compound; space group; system; method; remark; result
TiN; P63/mmc; O substituting for N, 1 in 18; DFT (PBEsol); -; "a 2.908 Å; lattice constant c 5.077 Å; mean dopant-site bond length (CN = 6) 2.145 Å; change in cell volume per atom 0.075 %"
orthorhombic HfSiSe (hafnium silicon selenide); Pmmn; -1% biaxial strain in the (100) plane; DFT (PBEsol); -; "a 3.548 Å; lattice parameter b 3.610 Å; lattice constant c 8.110 Å"
orthorhombic Hf5N7Zr2; Immm; tantalum on the hafnium site (site 3 of 3), 10% Ta doping; DFT (PBE); -; "a 3.211 Å; lattice parameter b 4.538 Å; lattice constant c 22.54 Å; mean dopant-site bond length (CN = 6) 2.285 Å; change in cell volume per atom -0.565 %"
rhombohedral K4P2Zn; R-3m; europium on the potassium site (10-fold site), 1 out of 16; DFT (PBEsol); -; "a 5.566 Å; lattice constant c 25.54 Å; mean dopant-site bond length (CN = 10) 3.551 Å; change in cell volume per atom -1.826 %"
tetragonal CoSi2 (cobalt disilicide); I4/mmm; -1.2% biaxial strain in the (001) plane; DFT (PBE); -; "a 3.743 Å; lattice constant c 5.442 Å"
orthorhombic B2NbSc; Pmn2_1; -; DFT (PBE); -; "a 3.162 Å; lattice parameter b 6.478 Å; lattice constant c 4.778 Å"
monoclinic PdP2 (palladium diphosphide); C2/c; silicon on the phosphorus site, 12.5% Si doping; DFT (PBEsol); -; "a 6.798 Å; lattice parameter b 5.873 Å; lattice constant c 5.913 Å; mean dopant-site bond length (CN = 4) 2.301 Å; change in cell volume per atom 0.155 %"
tetragonal NbO4Ti; I-4m2; -; DFT (PBE); -; "a 3.925 Å; lattice constant c 9.795 Å; ρ 4.507 g/cm3; nearest-neighbor distance averaged over all atoms 2.006 Å; average distance d_avg from Nb to the 6 nearest atoms 2.011 Å"
orthorhombic Pt3Ta; Pmmn; zinc on the platinum site (site 2 of 2), 16.7% Zn doping; DFT (r2SCAN); -; "a 4.616 Å; lattice parameter b 5.583 Å; lattice constant c 4.813 Å; mean dopant-site bond length (CN = 12) 2.793 Å; change in cell volume per atom -0.892 %"
Li2PbTa2O7; I4/mmm; -; DFT (PBEsol); -; "a 3.959 Å; lattice constant c 18.12 Å"
ZrTaC2; R-3m; Y substituting for Zr, 1 in 7; DFT (PBE); -; "a 3.244 Å; lattice constant c 16.03 Å; mean dopant-site bond length (CN = 6) 2.399 Å; change in cell volume per atom 1.265 %"
trigonal MgO2Zn; P3m1; -; DFT (PBE); -; "a 3.298 Å; lattice constant c 5.204 Å; ρ 4.122 g/cm3; nearest-neighbor distance averaged over all atoms 1.995 Å; average distance d_avg from Mg to the 4 nearest atoms 1.990 Å"
InSb3Se3Te3; -; two-dimensional crystal; DFT (PBEsol); -; "a 4.123 Å; lattice parameter b 7.081 Å; thickness t measured between outermost atomic centres 7.245 Å"
PdNi2; P-3m1; -; DFT (PBEsol); -; "a 2.596 Å; lattice constant c 6.163 Å"
SnGe3; Pmn21; P substituting for Ge (site 3 of 6), 8.33% P; DFT (r2SCAN); doubtful: the k-mesh, or the interpolation on it, may be too coarse; "a 4.250 Å; lattice parameter b 13.54 Å; lattice constant c 7.145 Å; mean dopant-site bond length (CN = 4) 2.511 Å; change in cell volume per atom -0.187 %"
BiSSbTe2; -; two-dimensional crystal; DFT (PBEsol); -; "a 4.158 Å; lattice parameter b 7.221 Å; thickness t measured between outermost atomic centres 6.944 Å"
WMoSe3Te; P3m1; -; PBE+D3(BJ); -; "a 3.329 Å; lattice constant c 25.96 Å"
cubic LaZn2; Fd-3m; -; DFT (PBE); -; a 7.999 Å
orthorhombic O7TaY3; Cmcm; zirconium on the yttrium site (8-fold site), 8.33% Zr doping; DFT (PBE); -; "a 7.422 Å; lattice parameter b 10.55 Å; lattice constant c 7.443 Å; mean dopant-site bond length (CN = 8) 2.341 Å; change in cell volume per atom -1.346 %"
Li2VMoO4; C2/m; -; DFT (PBEsol); -; "a 10.46 Å; lattice parameter b 2.750 Å; lattice constant c 4.764 Å; ρ 5.512 g/cm3; nearest-neighbor distance averaged over all atoms 2.022 Å; lattice angle β of the conventional cell 98.62 degrees"
tetragonal KNbO3 (potassium niobate); P4mm; strontium on the potassium site, 1 out of 8; DFT (r2SCAN); -; "a 4.000 Å; lattice constant c 4.000 Å; mean dopant-site bond length (CN = 12) 2.779 Å; change in cell volume per atom -1.371 %"
orthorhombic CN2NbZr2; Imm2; oxygen on the nitrogen site (site 1 of 2), 25% O doping; DFT (r2SCAN); -; "a 3.226 Å; lattice parameter b 4.610 Å; lattice constant c 9.673 Å; mean dopant-site bond length (CN = 6) 2.390 Å; change in cell volume per atom 0.695 %"
tetragonal CNNbZr; P4/mmm; phosphorus on the carbon site, (001) biaxial strain ε∥ = +3.6% (ordered-cell indexing), 1 of 8 sublattice sites; DFT (PBEsol); -; "a 3.290 Å; lattice constant c 4.543 Å; mean dopant-site bond length (CN = 6) 2.491 Å; change in cell volume per atom 1.615 %"
monoclinic NbS4W; Pm; -; PBE+D3(BJ); -; "a 5.611 Å; lattice parameter b 3.231 Å; lattice constant c 6.171 Å; ρ 6.311 g/cm3; nearest-neighbor distance averaged over all atoms 2.417 Å; lattice angle β of the conventional cell 107.7 degrees"